First-principles data

Formula  Space group  Case  Theory  Remark  Equilibrium activation energy for diffusion by the vacancy mechanism, relative to its most stable site [eV]
hafnium  P6₃/mmc, hexagonal  Rh in solid solution  PBEsol on r²SCAN geometries  the same calculation in r2SCAN missed its lab check on differences between solutes  3.02
silver  Fm3̄m, cubic  Al in solid solution  PBEsol on r²SCAN geometries  the same calculation in r2SCAN missed its lab check on differences between solutes  1.62
Au  Fm-3m  dissolved Rh  optB86b-vdW on r²SCAN geometries  the same calculation in r2SCAN missed its lab check on differences between solutes  2.01